First-principles data

Formula & Functional & Remark & Reaction energy (each species adsorbed separately) [eV] \\
\hline
the reaction CH3* + O* → CH2* + OH* on Ru(10-11) & RPBE//rev-vdW-DF2 & not checked against measurements & 0.37 \\